Simulation summary

At the r2SCAN+rVV10 level, a single Mn adatom on monolayer MoS₂ (remark: functionals disagree on its spin) shows a distance to the nearest S atom (at the easiest hop's saddle) of 2.50 Å, a height above the clean surface's outermost atom (at the easiest hop's saddle) of 1.97 Å, a Bader charge (at the easiest hop's saddle) of 0.69 e and a magnitude of its Hirshfeld spin moment (at the easiest hop's saddle) of 5.33 μB.